{"formula": "Pca2_1 ZrO2 (100) slab in vacuum (6 cation layers)", "case": "polar axis along c, under +3% biaxial strain, clean surfaces", "xc": "one-shot HSE06 on r²SCAN+rVV10 orbitals and geometries", "remark": "not checked against measurements; it may have no barrier to the lower form; only metastable", "surface energy (mean of both faces, relative to the equally strained crystal) [J/m2]": 1.46, "energy relative to the bulk monoclinic (P21/c) phase without strain [meV per cation]": 567.8}
{"formula": "Pca2_1 HfO2 (011) slab in vacuum (8 cation layers)", "case": "3 adsorbed H2O per face in a 37 Å² cell, negative face given 1 H⁺ taken from the positive face, polar direction c", "xc": "PBEsol on r²SCAN+rVV10 geometries", "remark": "not checked against measurements", "surface energy (mean of both faces, relative to the crystal and free H2O at 0 K) [J/m2]": -0.25, "energy relative to the bulk monoclinic (P21/c) phase and free H2O at 0 K [meV per cation]": -11.4, "energy of the crystal that it was cut from relative to the bulk monoclinic (P21/c) phase [meV per cation]": 60.0}
{"formula": "freestanding (110)-oriented tetragonal Hf0.5Zr0.5O2 (P42/nmc) thin film with a thickness of 4 cation layers", "case": "indexed on a 3.6 × 3.6 × 5.2 Å cell, Hf and Zr in alternate planes, in-plane lattice relaxed, with areas as cut, bare, held to its symmetry", "xc": "r²SCAN on r²SCAN+rVV10 geometries", "remark": "not checked against measurements; keeps its phase only while its symmetry is held", "surface energy (mean of both faces) [J/m2]": 2.08, "energy relative to the bulk monoclinic (P21/c) phase [meV per cation]": 963.1, "magnitude of the difference between its faces' vacuum levels [eV]": 0.00}